Simulation summary

When tetragonal Hf₂ZrRh [No. 123] is calculated with rSCAN, the density of electronic states g(E) within roughly 0.2 eV on either side of the Fermi level is 0.907 states/eV per atom.
We ran DFT (r2SCAN) on cubic VPd₃ [No. 221] (+2.25% [111] uniaxial strain) (remark: not the ground state; doubtful) and found that its density of electronic states g(E) within roughly 0.2 eV on either side of the Fermi level is 0.880 states/eV per atom, its spin polarisation in the vicinity of the Fermi level is 57.80 %, its energy difference ΔE with respect to the unstrained lattice is 6.486 meV/atom and its tension-positive uniaxial stress is 6.001 GPa.
We ran HSE06+BSE on orthorhombic SrIn₂O₄ [No. 63] and found that its real part of the complex refractive index at 589 nm with excitonic effects is 2.187.
When Rb2LiRhBr6 [P-3m1] (+3% uniaxial strain along [11-20], other dimensions held) is calculated with DFT-PBEsol (remark: without LO-TO splitting), the ω_max(Γ) is 288 cm-1.
We ran DFT-PBEsol on rhombohedral Ga₆AlN₇ [No. 160] and found that its single-crystal elastic constant C13 is 86.86 GPa, its single-crystal elastic constant C33 is 396.8 GPa, its single-crystal elastic constant C44 is 92.65 GPa, its ν_H is 0.263, its hardness (Vickers, empirical estimate) is 16.20 GPa and its v_L (polycrystal) is 7.627 km/s.
We ran MACE-MPA-0 (machine-learned potential) on rhombohedral ordered Lu₂Si₀.₅Ge₁.₅O₇ [No. 166] (remark: without LO-TO splitting) and found that its ω_max(Γ) is 753 cm-1.
We ran hybrid DFT (HSE06) on MgP4O8 [P-1] and found that its calculated band gap is 1.96 eV.
We ran HISS on rhombohedral CdIn₄Sb₄S [No. 160] and found that its calculated lowest direct bandgap is 0.634 eV and its hole conductivity effective mass (directional harmonic mean) is 0.117 m_e.
When La3Cd2 [I4/mmm] is calculated with DFT-PBEsol, the density of electronic states g(E) within roughly 0.4 eV on either side of the Fermi level is 1.068 states/eV per atom and the max. Γ phonon freq. (computed cell) is 122.1 cm-1.
When triclinic Ag₂HgGeTeSSe₂ [No. 1] is calculated with MS1, the formation energy per atom is -0.17 eV atom⁻¹.
We ran DFT (r2SCAN) on tetragonal LiBiOSe [No. 129] (biaxial ε_∥ = -2.25%, (001) plane) and found that its volume is 17.3 A^3/atom.
When hexagonal TiCuPt [No. 194] (lattice fixed to that of TiIrPt) is calculated with OFR2, the density of electronic states g(E) within roughly 0.2 eV on either side of the Fermi level is 0.780 states/eV per atom.
We ran MACE-MPA-0 (machine-learned potential) on orthorhombic TiWAl [No. 42] and found that its formation energy per atom is -0.17 eV atom⁻¹.
We ran DFT (r2SCAN) on monoclinic PbTiO₃ [No. 11] and found that its formation energy per atom is -2.56 eV atom⁻¹. Experimentally, PbTiO3 (distorted CaTiO3 type, P4mm) has a formation enthalpy of -286.5 kcal/mol, or -2.485 eV/atom (298 K).
When Hf2TiSe4Te2 [P3m1] (+6.75% shear strain between [11-20] and [0001]) is calculated with HSE06+D3(BJ), the calculated band gap is 0.00 eV.
When L12 NbRu₃ (+2% strain along [001], no Poisson relaxation) is calculated with hybrid DFT (HSE06), the calculated band gap is 0.00 eV. Experiment gives unstrained NbRu3 (phase not stated) a band gap of 0 eV (a metal, no gap).
When orthorhombic V₂Zn₅Pt [No. 21] is calculated with DFT (r2SCAN), the density is 9.121 g/cm3, the mean NN distance is 2.651 Å, the lattice constant a is 5.664 Å, the lattice parameter b is 7.049 Å, the unit-cell parameter c is 5.690 Å and the average nearest-neighbor distance at the 12-coordinate Pt site is 2.730 Å.
We ran DFT-PBEsol on CaIrO3-type MgSiO₃ and found that its formation energy per atom is -2.70 eV atom⁻¹. Measurements on MgSiO3 (enstatite, Pbca) find a formation enthalpy of -1547.8 kJ/mol (298 K).
When Ti4InGeC2 [P-6m2] is calculated with hybrid DFT (HSE06), the calculated band gap is 0.00 eV.
When L12 TiCo₃ is calculated with DFT-PBEsol (remark: without LO-TO splitting), the ω_max(Γ) is 284 cm-1.
We ran DFT (r2SCAN) on Sn7Ge3PbSi [P3m1] and found that its lattice constant a is 4.451 Å, its unit-cell parameter c is 21.82 Å, its density is 5.697 g/cm3, its mean NN distance is 2.678 Å, its min. Sn–1NN distance is 2.654 Å and its d_max from Sn to its first coordination shell is 2.848 Å.
When L12 TiAl3 [Pm-3m] is calculated with EAM (force field) (remark: without LO-TO splitting), the ω_max(Γ) is 290 cm-1.
When wurtzite InP [No. 186] (+1.5% [11̄00] uniaxial strain) is calculated with DFT (r2SCAN), the energy difference ΔE with respect to the unstrained lattice is 1.690 meV/atom and the tension-positive uniaxial stress is 1.420 GPa.
When trigonal ordered Hf₀.₅Ti₀.₅SeTe [No. 156] (biaxial ε_∥ = -1%, (0001) plane) is calculated with r²SCAN+rVV10, the minimum optical phonon frequency ω_min at the Γ point (imaginary modes negative) is 22.18 cm-1.